DFT results

[WC] Sr4RhAg, thin film exposing the (010) face, about 14 Å thick, orientation given in the ordered crystal's axes, with lanthanum in place of the outermost strontium: computed band gap = 0.00 eV
[PBEsol+D3(BJ)] Mg4SeTe3 [R3m], (11-20) surface, 6.7 Å film (remark: doubtful: it includes the strain energy of another functional's geometry): surface energy = 0.62 J/m2